Simulation summary

## tetragonal Ti$_{2}$HfPb$_{3}$O$_{9}$ (#123)
DFT (PBE) results
energy of formation: -2.38 eV per atom

## L10 NiPt (P4/mmm), spins ferromagnetic
DFT (PBE) results
remark: doubtful: it includes the strain energy of another functional's geometry
energy of formation: -0.07 eV per atom
experiment: Pt0.5Ni0.5 (alloy, Fm-3m): formation enthalpy = -9.264 kJ/mol (298 K, solid solution, from solid Pt and Ni)

## orthorhombic HfNbP (#62)
DFT (PBEsol) results
remark: doubtful: it includes the strain energy of another functional's geometry
energy of formation: -0.90 eV per atom

## orthorhombic HMnO$_{2}$ (#63)
revTPSS results
remark: doubtful: it includes the strain energy of another functional's geometry
energy of formation: -1.29 eV per atom
experiment: HMnO2 (monoclinic, P21/c): formation enthalpy = -577 kJ/mol, or -1.5 eV/atom (298 K)

## rhombohedral HgCuMg$_{2}$O$_{4}$ (#160)
PBE+D3(BJ) results
energy of formation: -1.49 eV per atom

## cubic AlGaSb$_{2}$ (#216)
PET-OMAD-S (machine-learned potential) results
energy of formation: -0.12 eV per atom

## hexagonal ReTaS$_{2}$Se$_{2}$ (#187)
PET-OMat-S (machine-learned potential) results
remark: doubtful: it includes the strain energy of another functional's geometry
energy of formation: -0.50 eV per atom

## tetragonal TaHfGe$_{2}$ (#123)
DFT (r2SCAN) results
energy of formation: -0.30 eV per atom

## orthorhombic PbZnCdO$_{4}$ (#51)
MACE-MPA-0+D3(BJ) (machine-learned potential) results
energy of formation: -1.28 eV per atom

## rhombohedral Sn$_{3}$Zr$_{3}$N$_{8}$ (#146)
DFT (PBEsol) results
remark: doubtful: it includes the strain energy of another functional's geometry
energy of formation: -0.60 eV per atom

## CdSnS2 (P4mm)
revTPSS results
remark: doubtful: it includes the strain energy of another functional's geometry
energy of formation: -0.29 eV per atom

## trigonal Hg$_{2}$SSe (#156)
PBEsol+D3 results
energy of formation: -0.22 eV per atom

## ReSSe (P-6m2)
PET-OMat-S (machine-learned potential) results
remark: doubtful: it includes the strain energy of another functional's geometry
energy of formation: -0.16 eV per atom

## monoclinic Ge$_{4}$Si (#12)
DFT-LDA results
energy of formation: 0.01 eV per atom

## rhombohedral IrFe$_{2}$OsTa$_{4}$ (#166)
DFT (r2SCAN) results
energy of formation: -0.27 eV per atom

## cubic Al$_{4}$CdMgO$_{8}$ (#216)
PBEsol+D3 results
remark: doubtful: it includes the strain energy of another functional's geometry
energy of formation: -2.88 eV per atom

## tetragonal Ga$_{8}$Fe$_{4}$Sm (#139)
DFT (PBE) results
energy of formation: -0.28 eV per atom

## NaBiF4 (R-3m)
DFT (PBE) results
energy of formation: -2.53 eV per atom

## tetragonal GaInSc$_{3}$N$_{5}$ (#107)
DFT (PBEsol) results
energy of formation: -1.20 eV per atom

## orthorhombic Sn$_{2}$Ag$_{3}$Ni$_{3}$ (#25)
DFT (PBE) results
energy of formation: 0.04 eV per atom

## VZr2CN2 (P3m1)
DFT (PBE) results
energy of formation: -1.24 eV per atom

## cubic Si$_{3}$P$_{4}$ (#220)
revPBE+D3(BJ) results
remark: doubtful: it includes the strain energy of another functional's geometry
energy of formation: 0.04 eV per atom

## InGaN2 (P3m1)
DFT (PBEsol) results
energy of formation: -0.22 eV per atom

## trigonal VZrHfS$_{6}$ (#156)
DFT-LDA results
remark: doubtful: it includes the strain energy of another functional's geometry
energy of formation: -1.41 eV per atom

## rhombohedral CdRb$_{4}$AsP (#160)
DFT (PBEsol) results
energy of formation: -0.35 eV per atom

## cubic Co$_{4}$WNb (#216)
PET-OMat-S (machine-learned potential) results
energy of formation: -0.06 eV per atom

## Nb3TaO8 (C222)
DFT (PBEsol) results
energy of formation: -2.67 eV per atom

## AuCu3-type Pd$_{3}$La
SCAN results
energy of formation: -0.83 eV per atom

## hexagonal Sn$_{3}$Ge$_{3}$N$_{8}$ (#174)
DFT (PBE) results
remark: doubtful: it includes the strain energy of another functional's geometry
energy of formation: 0.32 eV per atom

## trigonal HfSi$_{5}$C$_{5}$Sn (#156)
PET-OMat-S (machine-learned potential) results
energy of formation: 0.13 eV per atom

## tetragonal YMgKN$_{2}$ (#115)
MACE-MPA-0 (machine-learned potential) results
energy of formation: -0.62 eV per atom

## hexagonal Co$_{2}$Si (#194)
DFT (PBE) results
remark: doubtful
energy of formation: -0.38 eV per atom
experiment: Co2Si (Co2Si type, orthorhombic, Pnma): formation enthalpy = -27.6 kcal/mol